Computed values

Compound; Space group; Case; Method; Remark; Work function [eV]
YbMn₂Ge₂ (100) surface; I4/mmm, #139; 5.8 Å film; r²SCAN; doubtful; 3.83
Ta₃Pd (100) surface; Cmmm, #65; 8.6 Å film; r²SCAN+SOC; -; 4.00
TaPt₂S₂Se₄; Cm, #8; sheet, 2 layers; HSE06+D3(BJ); doubtful; 4.81
NaCl-type GaTe (001) surface; -; 17.4 Å film; r²SCAN; -; 4.57
Sc₃IrGa₂Al₃; -; (10-10) film, about 12 Å thick (on the ordered crystal's own axes); DFT-LDA; -; 3.79
Cd4FeOSe4; I-4; (100) surface, 13.6 Å film; r²SCAN+rVV10; -; 5.07
Ba₃Zn₂Ge₄; -; (110) film, about 8 Å thick (on the ordered crystal's own axes), with Hg for the outermost Zn; HSE12s; -; 3.01
NiPS (010) surface; Pca2₁, #29; 11.0 Å film; HSE12s; -; 5.36
MgYNi₂Si₂ (112̄0) surface; P3̄m1, #164; 4.0 Å film; MGGAC; -; 3.93
V₂Pt₃Se₅Te₅; Cm, #8; sheet, 2 layers; r²SCAN+D3(BJ); doubtful; 4.82
BaCu₂Al; -; (10-10) film, about 7 Å thick (on the ordered crystal's own axes), with Co for the outermost Cu; r²SCAN; -; 2.88
NiAs-type NbS (101̄0) surface; P6₃/mmc, #194; 11.3 Å film; HSE; -; 3.98